[DFT (r2SCAN)] ZnSe, pair made of a vacancy on the Se sublattice and a Li atom occupying a Zn lattice site (V_Se–Li_Zn), charge -1 (remark: the vacancy's electrons may be shared out unevenly): Bader charge of Zn (mean over 3 atoms 2.6 Å from the defect's centre) = 0.53 e, Bader charge of Se (mean over 3 atoms 3.1 Å from the defect's centre) = -0.92 e, Bader charge of Se (mean over 6 atoms 4.0 Å from the defect's centre) = -0.81 e, Bader charge of Zn (mean over 5 atoms 4.2 Å from the defect's centre) = 0.79 e, Bader charge of Se (mean over 3 atoms 5.0 Å from the defect's centre) = -0.80 e
[r²SCAN+rVV10] Ge(111), with one H on each top Ge atom, etch step (*Ge)2GeF2 + HF(g) + H2O(g) → (*Ge)GeF3 + *GeH + H2O(g) (HF breaking the Ge-Ge back bond, with H2O as the proton's relay; once the site has reacted with 1 HF), 1.25 nm² cell: lower bound on the transition state's imaginary frequency = 998 cm-1
[optB88-vdW//rev-vdW-DF2] HI* dissociation into H* and I* on CH2CHCHCH2-covered Mo(110) (CH2CHCHCH2 coverage 1.8 nm⁻²), 1.12 nm² cell (remark: the same calculation in rev-vdW-DF2 missed its lab check on clean surfaces' barriers; the layer has a lower arrangement that the search missed; the saddle is mainly another motion than the bond's breaking): activation barrier from the adsorbed reactant = 0.11 eV, reverse activation barrier from the separately adsorbed products = 2.72 eV
[rev-vdW-DF2] (110) face of bare tantalum, ordered monolayer of the sulfonic acid C18H38O3S (R-SO3H → RSO3* + ½ H2, R = octadecyl), 5.21 molecules per nm², 2 per cell (remark: not checked against measurements): reaction energy per molecule (from the uncoated surface and the gas, negative if favourable) = -3.86 eV, reaction energy per area (from the uncoated surface and the gas, negative if favourable) = -20.1 eV/nm², work function of the uncoated surface = 5.01 eV
[r²SCAN+rVV10//rev-vdW-DF2] CH3CH2I* → C2H5* + I* on Ir(111) precovered with 11.6 F/nm², 1.03 nm² cell (remark: the same calculation in rev-vdW-DF2 missed its lab check on clean surfaces' barriers): activation barrier from the adsorbed reactant = 0.43 eV, reverse activation barrier from the separately adsorbed products = 1.86 eV, energy of the transition state less that on the clean surface, both relative to the gas = -1.10 eV
[DFT (r2SCAN)] amorphous form of Ga2O3, Ga atom (bonded to 4 O; 2.50 Å from the defect) at interstitial H (charge +1; as a hydroxyl; nearest metals Ga at 2.4 Å, Ga at 2.4 Å, Ga at 2.5 Å, Ga at 2.5 Å and Ga at 2.6 Å) (remark: not checked against measurements; a learned potential made the glass; without the cell's charged background, about 0.2 eV higher per unit of positive charge; with the core hole its sign may differ): initial-state Ga 1s binding-energy shift (relative to its element's mean in the defect-free film) = -0.08 eV, initial-state Ga 1s binding-energy shift (relative to the same atom without the defect) = 0.17 eV
[transition-state theory on RPBE//r²SCAN+rVV10] H-terminated Si(001)-(2×1) with one subsurface P atom directly below the reaction site, reaction GeH4(g) + H* → GeH3* + H2(g) (exchange with a surface group; the molecule's Ge atom gives one of its own H atoms to the leaving group, and takes the surface's) at a surface Si atom, 2.36 nm² cell (remark: not checked against measurements): log10 of the rate of crossing the barrier in s⁻¹ (from the gas at 1 Torr, per free site, 400 °C) = -11.3, log10 of the rate of crossing the barrier in s⁻¹ (from the gas at 1 Torr, per free site, 600 °C) = -7.5, log10 of the rate of crossing the barrier in s⁻¹ (from the gas at 1 Torr, per free site, 800 °C) = -5.0, log10 of the rate of crossing the barrier in s⁻¹ (from the gas at 1 Torr, per free site, 1000 °C) = -3.3
[PW6B95-D3(BJ)//ωB97X-D3(BJ)] reactant complex of the gas-phase ligand exchange Zr(N(CH3)2)4 + SiH2Cl2 → Zr(N(CH3)2)3Cl + SiH2ClN(CH3)2, singlet (remark: not checked against measurements): enthalpy at 298 K relative to the separated reactants = -57.2 kJ/mol
[RPBE on r²SCAN geometries] Ni3Si [Pm-3m], V migration by the interstitial mechanism (remark: not checked against measurements): migration barrier (within the (010) plane) = 0.75 eV, upper bound on the migration barrier (in all three dimensions) = 0.95 eV, solution energy at the highest saddle (against bulk V) = 4.21 eV
[DFT (r2SCAN)] amorphous mixed oxide of indium, gallium and zinc in the atomic proportions 2:1:1, O atom (bonded to 2 In and 1 Ga; 2.64 Å from the defect) at interstitial H (charge -1; as a hydroxyl; nearest metals Zn at 2.6 Å, In at 2.7 Å, In at 3.0 Å, In at 3.1 Å and In at 3.1 Å) (remark: such values missed their lab check; a learned potential made the glass; metals trap two of the electrons, and in HSE06 such forms are almost never as stable as charge +1; includes a lasting rearrangement of the glass): quadrupole coupling C_Q of ¹⁷O = 3.80 MHz, field-gradient asymmetry η = 0.37
[r²SCAN+rVV10] a 4-atom In cluster on monolayer 1T-SnS2, lowest form found, unreacted with the surface (remark: this method missed its lab check): binding energy per atom against isolated adatoms (positive if bound) = -0.14 eV, energy to detach one atom as an isolated adatom = -0.20 eV, binding energy per atom against free atoms (positive if bound) = 2.23 eV, energy to split into adsorbed clusters of 2 and 2 atoms = -0.15 eV
[optB88-vdW//rev-vdW-DF2] adlayer of NO on the Al termination of Ni2Al3(10-11), 1.21 nm² cell (remark: not checked against measurements; the surface itself rearranges; at best metastable in rev-vdW-DF2): mean adsorption energy per adsorbate (negative if bound) (5.8 per nm²) = -3.99 eV
[transition-state theory on rev-vdW-DF2] lone Sb adatom on H/Si(111) with every first-layer Si atom bearing one H (remark: the same calculation in r2SCAN+rVV10 missed its lab check on barriers; the search for paths was incomplete; it has partly or wholly broken a bond of the surface; the prefactor is assumed, and may be tenfold off): rate per path of hopping in the easiest direction (25 °C) = 2.1e-13 s⁻¹, rate per path of hopping in the easiest direction (100 °C) = 3.4e-08 s⁻¹, rate per path of hopping in the easiest direction (250 °C) = 0.033 s⁻¹, rate per path of hopping in the easiest direction (400 °C) = 73 s⁻¹
[PBE0-D3(BJ)/SMD//B3LYP-D4] the aqueous cleavage of the Si-Si bond of Si(SiH3)(OH)2-SiH3 (a cluster model of silicon) by water, 2 further explicit waters, in pure water, direct path with no adduct (remark: this method missed its lab check; the change with temperature is unreliable; a lower path may exist): log10 of the Eyring rate per bond in s⁻¹ (80 °C, in pure water) = -2.6, log10 of the Eyring rate per bond in s⁻¹ (160 °C, in pure water) = -1.2
[r²SCAN+rVV10] TaCl5 on fluorinated r-TiO2(110) with terminal and bridging F densities of 5.2 and 5.2 nm⁻², coverage 0.87 per nm², intact (remark: the surface is metastable, as it has a lower form): shortest bond from adsorbate Ta to surface F = 2.27 Å, largest change in Ta-Cl bond length on adsorption = 0.061 Å
[harmonic transition-state theory on RPBE//rev-vdW-DF2] the reaction Si3H8* → SiH3SiHSiH3* + H* on Si-terminated IrSi(011) (axes b < a < c) precovered with 8.9 Cl per nm², 1.57 nm² cell (remark: the layer rearranges into a higher form than its reference, and a lower one may exist): log10 of the backward rate constant in s⁻¹ (300 °C, per site at unit coverages) = 3.5
[DFT (r2SCAN)] interstitial O near the interface of amorphous HfO2 on amorphous In3GaZn2O8, 4.3 Å into the amorphous In3GaZn2O8 from interface 2, bonded to 1 In + 2 O at charge +2, bonded to 3 In + 1 Zn at charge -2 (remark: one site in one model; includes a wider rearrangement of the stack; not converged with the cell's size; its depth differs with its charge; the same calculation in HSE06 missed its lab check): effective correlation energy U (charge 0) = 1.02 eV
[harmonic transition-state theory on r²SCAN+rVV10//rev-vdW-DF2] reaction Pt(CH3)3(Cp)* → Pt(cyclo[CCHCHCHCH])(CH3)3* + H* on Si-terminated PtSi(011) (axes b < a < c) precovered with 15.8 Si per nm², 1.58 nm² cell (remark: the same calculation in rev-vdW-DF2 missed its lab check on clean surfaces' barriers; the search may have missed a lower arrangement of the layer; the barrier may be far too high, as the top wasn't joined to the reactant; no saddle, as the path falls straight to the products; may be too fast, as any rise to the separated fragments isn't counted): log10 of the forward rate constant in s⁻¹ (200 °C) = 6.1, log10 of the forward rate constant in s⁻¹ (300 °C) = 7.3, log10 of the forward rate constant in s⁻¹ (400 °C) = 8.1, log10 of the reaction probability per collision from the gas (300 °C) = -5.2
[DFT (r2SCAN)] cubic OsAl [#221], Ir atom occupying an Al lattice site (Ir_Al): Bader charge of Ir = -0.31 e, magnetic moment of Ir = 0.89 μB, relaxation volume = 3.0 Å³, shortest Ir-Os distance = 2.61 Å, shortest Ir-Al distance = 3.00 Å
[RPBE] diffusion of the interstitial H along the Σ11 (113)[1-10] symmetric tilt grain boundary in fluorite CoSi2 (remark: not checked against measurements): segregation energy from the same defect in bulk CoSi2 (negative if bound) = -0.49 eV
[PBEsol on r²SCAN geometries] amorphous AlN with one added Ag atom, Fermi level at mid-gap (remark: not checked against measurements; a learned potential made the glass): most stable charge state = 1 e
[r²SCAN+rVV10] Sr/Sn co-substituted AlN in the layered hexagonal phase, kept flat, with cation-site fractions of 8.33% and 8.33%, respectively, stress-free, one quasi-random Al40Sr4Sn4N48 cell: mean Bader charge of Al = 2.50 e, mean Bader charge of Sr = 1.37 e, mean Bader charge of Sn = 2.15 e, mean Bader charge of N = -2.38 e
[DFT (r2SCAN)] monoclinic InGaZnO4 [#10], pair made of a vacancy on the In sublattice and a Mg atom occupying a Zn lattice site (V_In–Mg_Zn), with its cations ordered, on the In site with 6 O neighbours at a mean 2.19 Å, net spin 1 μB at charge -2 and 0 μB at charge -3 (remark: the same atoms are lower as another defect; the pair isn't bound at some charges; from an extrapolated curve; such values missed their lab check): relaxation energy (charge -2, from the geometry of charge -3) = 0.36 eV, Huang Rhys factor (charge -2, from the geometry of charge -3) = 7.5
[HSE06+D3(BJ)//r²SCAN+rVV10] supported Zn_6 cluster on a single layer of MoS2, lowest form found, unreacted with the surface (remark: the same calculation in r2SCAN+rVV10 missed its lab check; a larger cell may hold a lower, longer shape): binding energy per atom against isolated adatoms (positive if bound) = 0.19 eV, binding energy per atom against free atoms (positive if bound) = 0.61 eV, energy to split into adsorbed clusters of 4 and 2 atoms = 0.95 eV